{"formula": "amorphous indium gallium zinc oxide with an atomic ratio of In:Ga:Zn = 1:4:1", "case": "Ga atom (bonded to 5 O at 1.87 to 2.01 Å), quenched sample no. 5, free of defects", "xc": "LAK on r²SCAN geometries", "remark": "such values missed their lab check; a learned potential made the glass", "⁷¹Ga quadrupole coupling constant (C_Q) [MHz]": -13.9}
{"formula": "amorphous oxide of Ga and Zn in the atomic ratio 5:1", "case": "Ga atom (bonded to 4 O at 1.85 to 1.89 Å), quenched sample no. 6, free of defects", "xc": "LAK on r²SCAN geometries", "remark": "such values missed their lab check; a learned potential made the glass; the sign means little, as η is near 1", "⁷¹Ga quadrupole coupling constant (C_Q) [MHz]": 15.5}
{"formula": "amorphous oxide of In and Ga in the atomic ratio 1:1", "case": "Ga atom (bonded to 4 O; 2.34 Å from the defect) at an O vacancy (charge +2; the missing O was bonded to 3 Ga; nearest metals Ga at 2.0 Å, Ga at 2.2 Å, Ga at 2.3 Å, Ga at 3.2 Å and In at 3.5 Å)", "xc": "HSE06 on r²SCAN geometries", "remark": "such values missed their lab check; a learned potential made the glass", "⁷¹Ga quadrupole coupling constant (C_Q) [MHz]": 29.3}
{"formula": "amorphous oxide of In and Ga in the atomic ratio 1:5", "case": "Ga atom (bonded to 4 O; 2.62 Å from the defect) at interstitial H (charge -1; as H on metal; nearest metals Ga at 1.6 Å, Ga at 1.9 Å, Ga at 2.6 Å, Ga at 2.9 Å and Ga at 3.0 Å)", "xc": "LAK on r²SCAN geometries", "remark": "such values missed their lab check; a learned potential made the glass; usually not the lowest form at this charge", "⁷¹Ga quadrupole coupling constant (C_Q) [MHz]": -12.5}